Computed values

| Crystal | Space group | Functional | Result |
|---|---|---|---|
| K3BAs2 | C2/c | r2SCAN meta-GGA | static dielectric constant κ 8.8 |
| Y6PdPtAg4 | I4/mmm | AM05 | mean density of states in a window of roughly ±0.4 eV centred on E_F 0.759 states/eV per atom |